Calculated properties

zinc-blende ZnSe (space group F-43m), vacancy of Zn, in its lowest form at each charge by HSE (remark: a charge isn't stable at this strain; not checked against measurements) -> change in formation energy at a hydrostatic volume change of +1.5% (charge -1, Fermi level at the valence band top) 47 meV, change in formation energy at +2% biaxial strain in the (001) plane in the most favourable orientation (charge -1, Fermi level at the valence band top) -67 meV, change in formation energy at -1% strain under uniaxial stress along [110] in the most favourable orientation (charge -1, Fermi level at the valence band top) -81 meV, change in formation energy at +1% strain under uniaxial stress along [110] in the most favourable orientation (charge -1, Fermi level at the valence band top) -24 meV